Calculated properties

formula; space group; case; functional; remark; result
α-cristobalite SiO2(101) with 2.4 OSiMe3 and 2.4 OH per nm²; -; "N atom (in a molecule with no bond to the surface; bonded to 2 C and Sn; one of 3 alike) of intact adsorbed Sn(NMe2)4, coverage 0.61 per nm²"; PBEsol ΔSCF on r2SCAN+rVV10 geometries; "not checked against measurements; one of several forms of this termination; at best metastable, as a reacted form is lower"; ΔBE(N 1s) relative to N bound to 2 C and Sn in TDMASn vapor -0.60 eV
W; #229; ordered alloy with Mg substituting for 1 of 16 W atoms, neutral W15Mg cell of symmetry Pm-3m, in tension along [100], other stresses relaxed; r2SCAN meta-GGA; -; "ΔV/V0 at 1% tensile strain 0.4 %; ΔV/V0 at 2.5% tensile strain 1.1 %; ΔV/V0 at 5% tensile strain 2.1 %; ΔV/V0 at 7.5% tensile strain 3.1 %; ΔV/V0 at 10% tensile strain 3.8 %; ΔV/V0 at 12.5% tensile strain 4.4 %"
cubic Y2O3; #206; germanium–oxygen defect pair (Ge_Y–O_i), charge +2, spin 1/2, on the Y site with 6 O at a mean 2.28 Å, about C1 symmetry, nucleus: Ge with 5 O at 1.80 to 1.97 Å, part of the defect, 3.09 Å from the atom with the most spin; PBEsol on HSE06 geometries; -; "⁷³Ge quadrupolar coupling constant -29.3 MHz; spin-up minus spin-down electron count in the atom's Voronoi cell -0.002 electrons"
H2* → 2 H* on silicon-terminated CoSi2(111) precovered with 9.9 chlorine atoms per square nanometre; -; 1.12 nm² cell; rev-vdW-DF2; "this method missed its lab check on clean surfaces' barriers; the layer has a lower arrangement that the search missed; the barrier may be too high, as the path starts above the reactants' lowest state; the surface itself rearranges; counts from the reactant's rearranged layer; the top may be too high, as its layer is in a higher form than the reactant's; may include a further rebuilding of the surface; DFT didn't follow the whole path"; saddle-point energy with respect to the gaseous reactant 1.48 eV